Sr3In2As4 (space group C2/c)
functional: r2SCAN+rVV10
stiffness coefficient c11: 88.4 GPa
stiffness coefficient c12: 21.9 GPa
stiffness coefficient c13: 34.1 GPa
stiffness coefficient c22: 108 GPa
stiffness coefficient c23: 25.8 GPa
stiffness coefficient c33: 62.2 GPa

LaNiGa (space group P21/c)
functional: r2SCAN meta-GGA
stiffness coefficient c11: 92.5 GPa
stiffness coefficient c12: 47.4 GPa
stiffness coefficient c13: 44.0 GPa
stiffness coefficient c22: 107 GPa
stiffness coefficient c23: 45.4 GPa
stiffness coefficient c33: 115 GPa

Ba2Ca2P2S (space group I4/mmm)
functional: r2SCAN+rVV10
stiffness coefficient c11: 112 GPa
stiffness coefficient c12: 8.8 GPa
stiffness coefficient c13: 12.9 GPa
stiffness coefficient c33: 105 GPa
stiffness coefficient c44: 5.2 GPa
stiffness coefficient c66: 23.1 GPa

Mg3MoO6 (space group R3)
functional: r2SCAN meta-GGA
stiffness coefficient c11: 280 GPa
stiffness coefficient c12: 110 GPa
stiffness coefficient c13: 79.8 GPa
stiffness coefficient c33: 258 GPa
stiffness coefficient c44: 70.5 GPa
stiffness coefficient c14: 16.4 GPa

C12H11NO2S (space group P-1)
functional: r2SCAN+rVV10
stiffness coefficient c24: -1.6 GPa
stiffness coefficient c25: 2.3 GPa
stiffness coefficient c26: 2.5 GPa
stiffness coefficient c34: 1.2 GPa
stiffness coefficient c35: 10.3 GPa
stiffness coefficient c36: -1.0 GPa

La3Pd8Ag (space group R3m)
functional: r2SCAN meta-GGA
stiffness coefficient c11: 163 GPa
stiffness coefficient c12: 93.4 GPa
stiffness coefficient c13: 74.4 GPa
stiffness coefficient c33: 174 GPa
stiffness coefficient c44: 27.0 GPa
stiffness coefficient c14: -7.1 GPa

TaNbB2 (space group Amm2)
functional: r2SCAN meta-GGA
stiffness coefficient c44: 235 GPa
stiffness coefficient c55: 208 GPa
stiffness coefficient c66: 267 GPa

Zr3C2N (space group C2/c)
functional: r2SCAN meta-GGA
stiffness coefficient c46: 10.3 GPa

La2NiRu2 (space group Immm)
functional: r2SCAN meta-GGA
stiffness coefficient c44: 12.0 GPa
stiffness coefficient c55: 14.1 GPa
stiffness coefficient c66: 28.4 GPa

NbVMo3 (space group Cmcm)
functional: r2SCAN meta-GGA
stiffness coefficient c11: 352 GPa
stiffness coefficient c12: 148 GPa
stiffness coefficient c13: 215 GPa
stiffness coefficient c22: 424 GPa
stiffness coefficient c23: 146 GPa
stiffness coefficient c33: 349 GPa

Zr2TiNi (space group P4mm)
functional: r2SCAN meta-GGA
stiffness coefficient c11: 189 GPa
stiffness coefficient c12: 72.6 GPa
stiffness coefficient c13: 101 GPa
stiffness coefficient c33: 137 GPa
stiffness coefficient c44: 44.4 GPa
stiffness coefficient c66: 35.5 GPa

Y6GeTe5 (space group C2/m)
functional: r2SCAN+rVV10
stiffness coefficient c44: 52.9 GPa
stiffness coefficient c55: 52.7 GPa
stiffness coefficient c66: 37.0 GPa
stiffness coefficient c15: -19.8 GPa
stiffness coefficient c25: 20.1 GPa
stiffness coefficient c35: 1.2 GPa

KDyS2 (space group R-3m)
functional: r2SCAN+rVV10
stiffness coefficient c11: 105 GPa
stiffness coefficient c12: 27.2 GPa
stiffness coefficient c13: 28.0 GPa
stiffness coefficient c33: 81.1 GPa
stiffness coefficient c44: 32.4 GPa
stiffness coefficient c14: 11.5 GPa

Sc5PTe5 (space group C2/m)
functional: r2SCAN+rVV10
stiffness coefficient c44: 31.7 GPa
stiffness coefficient c55: 50.3 GPa
stiffness coefficient c66: 30.5 GPa
stiffness coefficient c15: -16.5 GPa
stiffness coefficient c25: 2.1 GPa
stiffness coefficient c35: 8.5 GPa

Cu2Ag3Zn4 (space group C2/m)
functional: r2SCAN meta-GGA
stiffness coefficient c46: -2.3 GPa

Ni2PtSn4 (space group R-3m)
functional: r2SCAN meta-GGA
stiffness coefficient c11: 176 GPa
stiffness coefficient c12: 96.8 GPa
stiffness coefficient c13: 73.0 GPa
stiffness coefficient c33: 208 GPa
stiffness coefficient c44: 62.4 GPa
stiffness coefficient c14: -7.0 GPa

SrYAgTe3 (space group Cmcm)
functional: r2SCAN+rVV10
stiffness coefficient c11: 84.4 GPa
stiffness coefficient c12: 30.3 GPa
stiffness coefficient c13: 21.2 GPa
stiffness coefficient c22: 65.5 GPa
stiffness coefficient c23: 25.3 GPa
stiffness coefficient c33: 73.8 GPa

LiSr3Be3(BO3)3F4 (space group R3m)
functional: r2SCAN meta-GGA
stiffness coefficient c11: 142 GPa
stiffness coefficient c12: 60.5 GPa
stiffness coefficient c13: 44.5 GPa
stiffness coefficient c33: 93.8 GPa
stiffness coefficient c44: 31.3 GPa
stiffness coefficient c14: 12.3 GPa

Bi3(TeO6)(BO3) (space group P6_3)
functional: r2SCAN meta-GGA
stiffness coefficient c11: 127 GPa
stiffness coefficient c12: 37.5 GPa
stiffness coefficient c13: 51.0 GPa
stiffness coefficient c33: 99.7 GPa
stiffness coefficient c44: 36.9 GPa

Mg2Te2O7 (space group Cm)
functional: r2SCAN meta-GGA
remark: elastically unstable
stiffness coefficient c11: 202 GPa
stiffness coefficient c12: 52.9 GPa
stiffness coefficient c13: 54.8 GPa
stiffness coefficient c22: 115 GPa
stiffness coefficient c23: 32.7 GPa
stiffness coefficient c33: 135 GPa

LaIr (space group Cmcm)
functional: r2SCAN meta-GGA
stiffness coefficient c11: 124 GPa
stiffness coefficient c12: 71.2 GPa
stiffness coefficient c13: 76.4 GPa
stiffness coefficient c22: 114 GPa
stiffness coefficient c23: 90.9 GPa
stiffness coefficient c33: 130 GPa

ScPd3Ga (space group Cmcm)
functional: r2SCAN meta-GGA
remark: elastically unstable
stiffness coefficient c44: 49.0 GPa
stiffness coefficient c55: -3.9 GPa
stiffness coefficient c66: 40.8 GPa

C8H6Cl2Cu2N4 (space group P21/c)
functional: r2SCAN+rVV10
stiffness coefficient c11: 27.8 GPa
stiffness coefficient c12: 22.1 GPa
stiffness coefficient c13: 21.0 GPa
stiffness coefficient c22: 24.4 GPa
stiffness coefficient c23: 16.2 GPa
stiffness coefficient c33: 31.5 GPa

RbSnSe2S (space group P-1)
functional: r2SCAN+rVV10
stiffness coefficient c24: 5.2 GPa
stiffness coefficient c25: -2.5 GPa
stiffness coefficient c26: -2.8 GPa
stiffness coefficient c34: -2.0 GPa
stiffness coefficient c35: 3.3 GPa
stiffness coefficient c36: 2.0 GPa

ZnInGaSe2S2 (space group P1)
functional: r2SCAN meta-GGA
stiffness coefficient c11: 58.3 GPa
stiffness coefficient c12: 28.2 GPa
stiffness coefficient c13: 34.8 GPa
stiffness coefficient c22: 59.9 GPa
stiffness coefficient c23: 35.0 GPa
stiffness coefficient c33: 63.1 GPa

CaP4O11 (space group P2_1/c)
functional: r2SCAN meta-GGA
stiffness coefficient c44: 25.4 GPa
stiffness coefficient c55: 20.6 GPa
stiffness coefficient c66: 26.9 GPa
stiffness coefficient c15: 1.9 GPa
stiffness coefficient c25: 7.4 GPa
stiffness coefficient c35: 14.1 GPa

Hg3ZrSe2Br6 (space group P2_1/c)
functional: r2SCAN+rVV10
stiffness coefficient c44: 10.2 GPa
stiffness coefficient c55: 10.5 GPa
stiffness coefficient c66: 13.9 GPa
stiffness coefficient c15: -3.7 GPa
stiffness coefficient c25: -7.6 GPa
stiffness coefficient c35: 1.5 GPa

TaNb (space group Fd-3m)
functional: r2SCAN meta-GGA
stiffness coefficient c11: 263 GPa
stiffness coefficient c12: 152 GPa
stiffness coefficient c44: 45.6 GPa

monoclinic CoSb2 (space group P21/c)
functional: r2SCAN meta-GGA
stiffness coefficient c46: -25.4 GPa

V6AuGa (space group Pm-3)
functional: r2SCAN meta-GGA
stiffness coefficient c11: 284 GPa
stiffness coefficient c12: 79.3 GPa
stiffness coefficient c44: 67.0 GPa

YRh3Ge2 (space group Imma)
functional: r2SCAN meta-GGA
stiffness coefficient c11: 339 GPa
stiffness coefficient c12: 111 GPa
stiffness coefficient c13: 122 GPa
stiffness coefficient c22: 285 GPa
stiffness coefficient c23: 88.7 GPa
stiffness coefficient c33: 263 GPa

Mg2ZnAl9 (space group P4/mmm)
functional: r2SCAN meta-GGA
stiffness coefficient c11: 118 GPa
stiffness coefficient c12: 63.2 GPa
stiffness coefficient c13: 56.9 GPa
stiffness coefficient c33: 122 GPa
stiffness coefficient c44: 41.2 GPa
stiffness coefficient c66: 44.8 GPa